Simulation summary

| formula | symmetry | system | method | remark | result | expt. |
|---|---|---|---|---|---|---|
| ordered ZnSe<sub>0.75</sub>S<sub>0.25</sub> | Pmm2, no. 25 | - | r2SCAN+rVV10 | - | magnetic moment 0.00 μB per atom | - |
| LiIn<sub>2</sub>S<sub>3</sub>Br | R-3m, no. 166 | - | r2SCAN+rVV10 | - | magnetic moment 0.00 μB per atom | - |
| ScHf2N2 | Immm | - | PBEsol | - | calculated bandgap energy 0.00 eV | - |
| Dy1 Ni2 P2 | I4/mmm, no. 139 | - | r²SCAN | - | crystal density 8.20 g/cm³; decomposition energy ΔE<sub>d</sub> (compound minus competing phases) -9 meV per atom; Fermi-level density of states 0.30 per eV per atom | - |
| Sr3Sc4O9 | R3 | - | a learned potential, on slabs that it relaxed and DFT didn't | - | Wulff-averaged surface energy from slabs optimized by a machine learning interatomic potential without DFT relaxation 1.24 J/m2; percentage area of the dominant form in the equilibrium habit, from slabs optimised with a machine-learned interatomic potential and not DFT 56 %; flatness of the equilibrium crystal shape from slabs relaxed with a machine-learning potential rather than DFT 1; elongation of the Wulff polyhedron based on surface slabs relaxed by a machine-learned force field instead of DFT 1.08; Wulff shape sphericity (MLIP-relaxed slabs, no DFT relaxation) 0.917 | - |
| zirconium monogermanide | Cmcm, no. 63 | (010) facet | r²SCAN | - | surface energy 1.18 J/m2 | - |
| AgCuHgSnTe<sub>4</sub> | I-4, no. 82 | - | r²SCAN | - | modulus of rigidity (G) 17 GPa; modulus of elasticity 44 GPa | - |
| MgIr<sub>6</sub>Ga<sub>5</sub> | Cmmm, no. 65 | - | r²SCAN | - | average volume per atom 13.9 Å³ per atom | - |
| Ag<sub>5</sub>Ga<sub>2</sub> | C2/c, no. 15 | (201) facet | r²SCAN | - | surface energy 0.84 J/m2 | - |
| Li<sub>2</sub>Cu<sub>3</sub>Zn | R-3m, no. 166 | (10-17) facet | r²SCAN | - | surface energy 1.22 J/m2 | - |
| BiGaO3 | Pcca | (010) surface | HSE06, as a correction to r2SCAN+rVV10 | about 1.9 eV more on a face of like energy | E<sub>vac</sub> − E<sub>VBM</sub> (HSE06) 5.33 eV; E<sub>vac</sub> − E<sub>CBM</sub> (HSE06, most stable face) 2.20 eV | - |
| Y<sub>2</sub>NiF<sub>8</sub> | C2/m, no. 12 | - | r2SCAN+U | - | formation energy per atom -3.85 eV per atom | - |
| Mg<sub>8</sub>Hg<sub>3</sub>PdS<sub>12</sub> | P1, no. 1 | - | r²SCAN | - | formation energy per atom -1.11 eV per atom | - |
| ZrNi<sub>4</sub>In | F-43m, no. 216 | (110) facet | r²SCAN | - | surface energy 1.93 J/m2 | - |
| MnPtZn<sub>2</sub> | Pmmn, no. 59 | (011) facet | r²SCAN | - | surface energy 1.37 J/m2 | - |
| Ti<sub>4</sub>NbC<sub>4</sub> | I4/m, no. 87 | (001) facet | the study of adsorption in HSE06 (starting from r2SCAN's structures) | - | hybrid-DFT (HSE06) adsorption energy for *H -1.03 eV; hybrid-DFT (HSE06) adsorption energy for *N -2.98 eV; E<sub>ads</sub>(H) − E<sub>ads</sub>(N) (HSE06) 1.95 eV | - |
| ZnInAsSe | R3m, no. 160 | - | r2SCAN+rVV10 | - | crystal density 5.44 g/cm³; decomposition energy ΔE<sub>d</sub> (compound minus competing phases) 49 meV per atom; cohesive energy 3.07 eV per atom | - |
| Ca10AlTi8NbSi10O50 | P-1 | - | r²SCAN | - | average volume per atom 11.5 Å³ per atom | - |
| wurtzite gallium(III) phosphide | P6<sub>3</sub>mc, no. 186 | - | PBEsol | - | incompressibility 85 GPa | GaP (zincblende, F-43m): bulk modulus 88 GPa |
| TaNbO<sub>5</sub> | Pnma, no. 62 | interstitial Li | the study of a defect (r2SCAN, against HSE06's band edges) | - | ΔH<sub>f</sub> of the defect at E<sub>F</sub> = E<sub>VBM</sub> + E<sub>g</sub>/2 in its most favorable growth limit -1.02 eV; interstitial formation energy at mid-gap (elemental reference) -3.46 eV | - |
| Sr12CaAu7 | R-3 | (11-20) surface | r²SCAN | - | work function Φ 2.57 eV | - |
| Sr<sub>7</sub>Mn<sub>4</sub>O<sub>13</sub> | P2<sub>1</sub>/c, no. 14 | - | r²SCAN | - | elongation of the equilibrium crystal shape 1.09; Wulff shape flatness 1.15; fraction of the Wulff shape covered by the predominant {hkl} family 20 %; weighted surface energy γ̄ (Wulff shape) 1.11 J/m2; nanoparticle formation energy (size 5 nm) -2.597 eV per atom; sphericity of the Wulff shape 0.93 | - |
| Y3Si2 | P4/mbm | (001) surface | r²SCAN | on the Y side of (001), with the saddle 2.40 eV below the gas | E<sub>a</sub>(N<sub>2</sub>(g) dissociative adsorption, r2SCAN) 0.00 eV | - |
| aluminium selenate | R-3, no. 148 | - | HSE06 | - | formation energy per atom -1.33 eV per atom | Al2(SeO4)3 (phase not stated): formation enthalpy -2561.7 kJ/mol (single crystal, 298.15 K, solution calorimetry) |